Calculated properties

BaLaZnRuO6 (P1) | r²SCAN | rigidity modulus: 59 GPa | Young's modulus E: 156 GPa
monoclinic Sc₆SiS₅ (C2/m) | r²SCAN | rigidity modulus: 62 GPa | Young's modulus E: 153 GPa
trigonal Li₂SnN₂ (P3̄m1) | r²SCAN | K0: 127 GPa
orthorhombic NbCrAl (Amm2) | r²SCAN | magnetization M: 0.00 μB/atom
brannerite-type manganese metavanadate (C2/m) | r²SCAN+U+rVV10 | calculated density: 4.22 g/cm3 | signed distance to the hull of all other phases (positive above): -30 meV/atom
SrB4S7 (Pmn21), (010) surface | r²SCAN | ionisation energy: 5.20 eV
CdGa2SnAs4 (I-4) | r²SCAN | rigidity modulus: 35 GPa | Young's modulus E: 88.9 GPa
monoclinic SrLaNiRuO₆ (Pc) | HSE06 | calculated lowest direct bandgap: 2.66 eV
orthorhombic K₃Fe₂Se₄ (Pnma) | r²SCAN+rVV10 | maximum local magnetic moment: 3.46 Bohr magnetons | magnetisation μ0M: 0.00 T | energy change from FM to the most stable non-FM ordering: -148 meV per magnetic atom
ceria (CeO₂) | r²SCAN | calculated density: 7.11 g/cm3 | signed distance to the hull of all other phases (positive above): -129 meV/atom | E_coh per atom: 6.94 eV atom⁻¹; vs experiment: density 7.13 g/cm³ (fluorite)
tetragonal Cu₂BeSnS₄ (I4̄) | r²SCAN | mean atomic volume: 18.4 Å^3/atom
(101̄4)-oriented rhombohedral NaScS₂ surface (R3̄m) | r²SCAN | surface energy per unit area: 0.48 J/m^2